InGaZnO4 in P2/m, Cr on Ga's site, Ga and Zn ordered in rows, charge +1, spin 1, about Cs symmetry, nucleus: In with 6 O at 2.16 to 2.27 Å, 3.61 Å from the atom with the most spin by DD-PBE0 on HSE06 geometries (remark: the isotropic part lacks core polarization) → isotropic part of the ¹¹⁵In hyperfine interaction 13.9 MHz, axial component of the ¹¹⁵In hyperfine tensor, (A∥ − a_iso)/2 1.28 MHz
bixbyite In2O3 in Ia-3, #206, Zn substitutional on In (Zn(In)), charge 0, spin 1/2, on the In site with 6 O at a mean 2.19 Å, about C2 symmetry, nucleus: In with 6 O at 2.17 to 2.22 Å, 2.22 Å from the atom with the most spin, mean of 2 alike by PBEsol on HSE06 geometries (remark: a lower, rearranged state exists; the isotropic part lacks core polarization) → isotropic part of the ¹¹⁵In hyperfine interaction -61.6 MHz, axial component of the ¹¹⁵In hyperfine tensor, (A∥ − a_iso)/2 -0.50 MHz